{"formula": "CuAl₂", "sg": "#140", "case": "C16, tension ∥ [100], all other σij = 0", "xc": "DFT-r2SCAN", "separation of the neighboring aluminum atoms pulled apart most under tensile loading to 8.8% strain [Å]": 3.214, "separation of the neighboring aluminum atoms pulled apart most under tensile loading to 9.4% strain [Å]": 3.243, "separation of the neighboring aluminum atoms pulled apart most under tensile loading to 10% strain [Å]": 3.253, "separation of the neighboring aluminum atoms pulled apart most under tensile loading to 11.2% strain [Å]": 3.284, "separation of the neighboring aluminum atoms pulled apart most under tensile loading to 11.9% strain [Å]": 3.303, "separation of the neighboring aluminum atoms pulled apart most under tensile loading to 12.5% strain [Å]": 3.331}
{"formula": "Al₃Sc", "sg": "#221", "case": "L1₂, sheared along [100] on (001), normal and other shear stresses relaxed", "xc": "DFT-r2SCAN", "interatomic distance of the Al-Al neighbours stretched most by the load at 0% strain in shear [Å]": 2.887, "interatomic distance of the Al-Al neighbours stretched most by the load at 1.4% strain in shear [Å]": 2.908, "interatomic distance of the Al-Al neighbours stretched most by the load at 3.5% strain in shear [Å]": 2.940, "interatomic distance of the Al-Al neighbours stretched most by the load at 7% strain in shear [Å]": 3.000, "interatomic distance of the Al-Al neighbours stretched most by the load at 10.5% strain in shear [Å]": 3.069, "interatomic distance of the Al-Al neighbours stretched most by the load at 14% strain in shear [Å]": 3.149}
{"formula": "PtAl₂", "sg": "#225", "case": "CaF2 prototype, biaxial strain εxx = εyy > 0 with σzz = 0, z normal to (111)", "xc": "DFT-r2SCAN", "interatomic distance of the Al-Al neighbours stretched most by the load at 0% biaxial strain [Å]": 2.949, "interatomic distance of the Al-Al neighbours stretched most by the load at 0.8% biaxial strain [Å]": 2.976, "interatomic distance of the Al-Al neighbours stretched most by the load at 2% biaxial strain [Å]": 3.017, "interatomic distance of the Al-Al neighbours stretched most by the load at 4% biaxial strain [Å]": 3.083, "interatomic distance of the Al-Al neighbours stretched most by the load at 6% biaxial strain [Å]": 3.146}